1. α-aluminium arsenate, keeping the AlPO4 lattice: DFT-PBEsol electron band mass 0.49 m_e
2. Cd3Na2Te4 [P-43m, No. 215]: AM05 electron band mass 0.11 m_e
3. ordered W0.75Mo0.25S2 [Imm2, No. 44], uniaxially strained by -3% along [100]: GFN1-xTB (tight binding) (remark: doubtful) electron band mass 1.10 m_e
4. Sr2HfZrO6 [I4/m]: DFT-PBE electron band mass 0.69 m_e
5. YSc2InN4 [Pmm2], -2% biaxial strain in the (001) plane: WC electron band mass 0.24 m_e
6. diamond (carbon), biaxial ε_∥ = -3%, (001) plane: LDA (VWN) electron band mass 0.40 m_e [observed: unstrained C (diamond, Fd-3m): electron mass = 0.386 m_e (single crystal, conductivity, time-resolved cyclotron resonance)]
7. TiSiC2 [P3m1]: SCAN (remark: doubtful) electron band mass 0.95 m_e
8. Sn3Sr2BaO9 [P4/mmm, No. 123], biaxial ε_∥ = -3%, (001) plane: DFT-PBE electron band mass 0.20 m_e